Nowotny–Juza lithium zinc arsenide; GGA-PBEsol; Hill shear modulus: 44.01 GPa; E$_{Hill}$: 106.2 GPa; C$_{11}$: 110.0 GPa; C$_{12}$: 35.58 GPa; C$_{44}$: 49.22 GPa
LiNa$_{5}$S$_{6}$ (Amm2); LDA; atomic volume: 19.9 Å³ per atom
Ag$_{3}$In$_{2}$Sn (P4/mmm), +2.25% [100] uniaxial strain, lateral dimensions fixed; LDA; longitudinal stress in uniaxial tension (+) or compression (−): 2.068 GPa
BaSrTi2O6 (Fm-3m), +1.12% shear strain between [001] and [110]; GGA-PBE; strain-induced change in total energy: 0.566 meV/atom; shear stress σ$_{s}$: 1.297 GPa
InSc5N6 (R32); GGA-PBE; minimum optical phonon frequency ω$_{min}$ at the Γ point (imaginary modes negative): 143.8 cm-1
hafnium disulfide, 2D sheet; PBE+D3(BJ); calculated minimum direct energy gap: 2.054 eV
GeSi (P-3m1); GGA-PBEsol; atomic volume: 21.4 Å³ per atom
CMo$_{2}$N$_{3}$Ti$_{2}$ (P3m1), uniaxial strain ε = -1% along [0001]; GGA-PBE; strain averaged over the two transverse directions: 0.248 %
Bi2P2Te3 (R-3m); GGA-PBEsol; atomic volume: 27.0 Å³ per atom
MoN$_{2}$W (Pmm2), uniaxial strain ε = -2% along [100]; LDA; Fermi velocity averaged over the Fermi surface: 5.368 10⁵ m/s
TiNbO4 (Cmmm), on the lattice of TiVO4; GGA-PBEsol; D(E) averaged from about 0.2 eV below to about 0.2 eV above E$_{F}$: 0.504 states/eV per atom
trigonal RuPtNiSi6 (#156); GGA-PBE; D(E) averaged from about 0.2 eV below to about 0.2 eV above E$_{F}$: 0.264 states/eV per atom